DFT results

CaCu6Zn6 in Immm, orthorhombic
functional: r2SCAN
R(450 nm): 69 %
R(550 nm): 77 %
R(633 nm): 82 %
R(650 nm): 83 %

HfTa4W in C2/m, monoclinic
functional: r2SCAN
width of the energy range where the principal components of Re ε differ in sign: 0.00 eV
avg. Im ε_inter for λ from 800 to 2500 nm: 33